First-principles data

## Mn-substituted InGaZnO4 (R3m, 11.1% of the Ga sublattice, 1.4×10²¹ cm⁻³), layered Ga/Zn ordering, periodically repeated neutral impurities, r2SCAN lattice of the pure host crystal, spin-orbit coupling not included
HSE06 on r2SCAN geometries results
remark: not checked against measurements
band centre of the lowest spin-minority Mn d band within the conduction band, measured from the valence band maximum: 5.70 eV
E_min(Mn d, minority spin, CB) − E_VBM: 5.47 eV
minority-spin lowest Mn d band top in the conduction band, referenced to the valence band maximum: 5.96 eV
filling of the lowest minority-spin manganese d level in the conduction band: 0.0 %
Mn character of the lowest minority spin Mn d-derived conduction-band level: 74 %